Simulation summary

crystal  space group  case  method  remark  result
K₄P₂S₆·4H₂O  P2₁/c  (001) facet, terminated by O (out of SO), with S (out of SO) and 2 H beneath  r2SCAN meta-GGA  -  energy of occupied surface states above the valence band maximum 0.16 eV; isotropic part of the surface stress tensor (positive for tension) 0.3 N/m
Ba₂Mn₂As₂O  C2/m  (201̄) facet, As-terminated, with Mn beneath  r2SCAN meta-GGA  -  energy of occupied surface states above the valence band maximum 0.62 eV; isotropic part of the surface stress tensor (positive for tension) 0.1 N/m
SrTm₂O₄  Pnma  (001) facet, O-terminated, with O and Sr beneath  r2SCAN meta-GGA  4f levels left out  energy of occupied surface states above the valence band maximum 0.29 eV; surface LUMO depth below the bulk conduction band minimum 0.61 eV; isotropic part of the surface stress tensor (positive for tension) -0.3 N/m
Co₃Cr₄(PO₄)₆  P1̄  (010) facet, CrO₃-terminated, with P beneath  r2SCAN+U  -  energy of occupied surface states above the valence band maximum 0.35 eV; surface LUMO depth below the bulk conduction band minimum 0.50 eV; isotropic part of the surface stress tensor (positive for tension) 1.5 N/m
Zn₂SnGeN₄  Pmn2₁  (120) facet, ZnN-terminated, with Sn, N and ZnN beneath  r2SCAN meta-GGA  -  energy of occupied surface states above the valence band maximum 0.13 eV; surface LUMO depth below the bulk conduction band minimum 0.13 eV; isotropic part of the surface stress tensor (positive for tension) -0.4 N/m
Gd₂ZnO₄  C2/m  (001) facet, O-terminated, with Gd beneath  r2SCAN meta-GGA  -  energy of occupied surface states above the valence band maximum 0.16 eV; isotropic part of the surface stress tensor (positive for tension) 0.8 N/m
rubidium chromate  Pnma  (010) facet, O-terminated, with Rb₂CrO₂ beneath  r2SCAN meta-GGA  -  energy of occupied surface states above the valence band maximum 0.32 eV; isotropic part of the surface stress tensor (positive for tension) 0.0 N/m
CaP4O11  P21/c  (10-1) surface, ending in half a plane of O over half a plane of O and PO  r2SCAN meta-GGA  -  energy of occupied surface states above the valence band maximum 1.16 eV; surface LUMO depth below the bulk conduction band minimum 1.90 eV; isotropic part of the surface stress tensor (positive for tension) 0.2 N/m